According to r²SCAN, tetragonal Cs2CdGeBr6 [P4mm] has a density ρ of 4.46 g/cm^3, a formation energy with respect to competing phases of 20 meV atom⁻¹ and a cohesive energy (E_coh) of 2.78 eV/atom.